DFT results

Q: What does DFT-r2SCAN give for Nb6Ru2Al (space group C2/m)?
A: The formation energy from the elements is -0.30 eV/atom.